{"compound": "Cu2CdSiS2Te2", "space_group": "Fmm2", "method": "PET-OMat-S (machine-learned potential)", "remark": "without LO-TO splitting", "top zone-centre optical mode [cm-1]": 416}
{"compound": "LaCrAs₂", "space_group": "R3̄m", "method": "PBEsol", "remark": "without LO-TO splitting", "top zone-centre optical mode [cm-1]": 239}
{"compound": "HfZrCSb", "space_group": "P3̄m1", "method": "MACE-MPA-0 (machine-learned potential)", "remark": "without LO-TO splitting", "top zone-centre optical mode [cm-1]": 455}
{"compound": "PdAuBi₄", "space_group": "P2₁/c", "method": "PBEsol", "remark": "without LO-TO splitting", "top zone-centre optical mode [cm-1]": 162}